First-principles data

[PBEsol] HgTa3 (Pm-3n) (remark: without LO-TO splitting): top zone-centre optical mode = 206 cm⁻¹